{"formula": "Pb2Bi2S3Po2", "sg": "P-3m1", "case": "antimony replacing polonium (SbPo), on 1 of 8 sublattice sites", "xc": "PET-MAD-S 1.6 (machine-learned potential)", "remark": "doubtful: it includes the strain energy of another functional's geometry", "substitution energy [eV]": 0.61}
{"formula": "AsP3", "sg": "R3m", "case": "silicon replacing arsenic (SiAs), on 1 of 16 sublattice sites", "xc": "optPBE-vdW", "near-Fermi-level density of states (DOS, window half-width ≈ 0.4 eV) [states/eV per atom]": 0.155}
{"formula": "CsPbAs", "sg": "R3m", "case": "(0 1 0) surface, 19.6-Å-thick slab", "xc": "DFT-HSE06", "calculated energy gap [eV]": 0.70}
{"formula": "platinous sulfide", "sg": "P42/mmc", "case": "zirconium replacing platinum (ZrPt), on 1 of 16 sublattice sites", "xc": "PET-MAD-S 1.6 (machine-learned potential)", "substitution energy [eV]": -2.32}
{"formula": "CaRh2GaGe", "sg": "I4mm", "case": "(100) surface, 6.2 Å film", "xc": "r2SCAN+SOC", "workfunction [eV]": 4.05}
{"formula": "Ag3PTe4", "sg": "Pmn21", "case": "(100) surface, 8.7 Å film", "xc": "DFT-PBEsol", "calculated energy gap [eV]": 0.87}
{"formula": "Cu2TeBr6", "sg": "R-3", "xc": "DFT (LDA)", "calculated largest gap near EF [eV]": 1.217, "calculated energy of the lowest unoccupied state relative to the highest occupied state [eV]": 1.217}
{"formula": "Zr4Nb4Ni", "sg": "I4/mmm", "xc": "TASK", "near-Fermi-level density of states (DOS, window half-width ≈ 0.4 eV) [states/eV per atom]": 1.136}